Calculated properties

Crystal, Space group, Functional, ρ × λ (directional average) [10⁻¹⁶ Ω m²], ρ0λ within the basal plane [10⁻¹⁶ Ω m²], ρ0 × λ (∥ c) [10⁻¹⁶ Ω m²], νH, vL (polycrystal) [km s⁻¹], vt (polycrystal) [km s⁻¹]
ScNiAl, "P6_3/mmc, no. 194", GGA-PBEsol, 11.76, 15.15, 8.115, 0.304, 6.101, 3.237
TiCu2, "P6/mmm, no. 191", GGA-PBEsol, 8.534, 10.49, 6.216, 0.315, 5.638, 2.933